DFT results

crystal  case  functional  remark  E_C − E_t (+1/0, Ge) [eV]  (+1/0) charge transition level above the VBM of amorphous SiO2 [eV]  thermodynamic transition level (+1/0), energy below the conduction band minimum of amorphous SiO2 [eV]  E_C − E_t (0/-1, Ge) [eV]
Ge DB with Ge_2O backbonding near the SiO2/Ge(001) interface  d_int = 0.6 Å (in Ge, from interface #1)  HSE  one site in one model; a metastable level; this method failed its lab check on Si and SiC  0.53  3.52  3.95  0.63